As2Se3 in P-3m1, +1.6% biaxial strain in the (0001) plane by r2SCAN+D3(BJ) → E(ε) − E(0) 4.698 meV/atom, average in-plane stress (tensile positive) 1.974 GPa